DFT results

With PET-OMAD-S (machine-learned potential), we obtain for RuOsTe₄ (space group P2/m) a shear modulus (VRH average) of 68.55 GPa, a VRH Young's modulus of 171.3 GPa, a Poisson's ratio (Voigt–Reuss–Hill average) of 0.249, a longitudinal acoustic velocity (polycrystalline average) of 4.602 km/s, a transverse elastic wave velocity in the polycrystal of 2.659 km/s and an elastic Debye temperature θD of 309.6 K.